Calculated properties

Crystal	Space group	Case	Method	Result
Fe2Ni	Fd-3m, #227	-	WC	near-Fermi-level density of states (DOS, window half-width ≈ 0.2 eV) 0.793 states/eV per atom; spin polarization near EF -26.90 %; largest on-site spin moment 2.085 Bohr magnetons; energy relative to the I4/mmm phase 211.5 meV atom⁻¹
AgCo	P-3m1, #164	on the lattice of CoCu	LAK	near-Fermi-level density of states (DOS, window half-width ≈ 0.2 eV) 0.381 states/eV per atom; average Fermi velocity 6.693 10⁵ m/s; spin polarization near EF -43.30 %; largest on-site spin moment 1.795 Bohr magnetons
Cu3Pt	P4/mmm, #123	on the lattice of CoCu3	GGA-PBEsol	near-Fermi-level density of states (DOS, window half-width ≈ 0.2 eV) 0.421 states/eV per atom; average Fermi velocity 7.106 10⁵ m/s
FeMn2Pt	P4/mmm, #123	-	PBE+rVV10L	near-Fermi-level density of states (DOS, window half-width ≈ 0.2 eV) 0.885 states/eV per atom; spin polarization near EF 51.45 %; largest on-site spin moment 3.674 Bohr magnetons